## chalcopyrite-type BeSiP₂
DFT (r2SCAN) results
ΔHf: -0.45 eV/atom

## PdFeSr₂O₆ [R3̄, No. 148]
DFT (r2SCAN) results
ΔHf: -1.92 eV/atom